Simulation summary

## Cu2HfSe3 (space group P21/m)
r2SCAN+D3(BJ)-ATM results
me*: 0.50 m₀